DFT results

- BaPdSn6 (P4/mmm, #123): r2SCAN NN Pd–Sn separation 2.87 angstrom, Sn–Sn nearest-neighbor distance 3.07 angstrom, NN Ba–Sn separation 3.74 angstrom